Q: What does DFT (r2SCAN) give for an O atom (bonded to 2 Ga and 2 Zn; 2.43 Å from the defect) at interstitial H (charge -1; as H on metal; nearest metals Zn at 1.7 Å, Ga at 1.8 Å, Zn at 2.7 Å, Ga at 2.9 Å and Zn at 3.0 Å) in amorphous InGaZnO4 (remark: not checked against measurements; a learned potential made the glass; usually not the lowest form at this charge; without the cell's charged background, about 0.2 eV higher per unit of positive charge; with the core hole its sign may differ)?
A: The initial-state oxygen 1s core-electron binding energy minus its mean value in the film without defects is -0.13 eV and the initial-state chemical shift of the O 1s XPS binding energy from the same atom's defect-free value is -0.38 eV.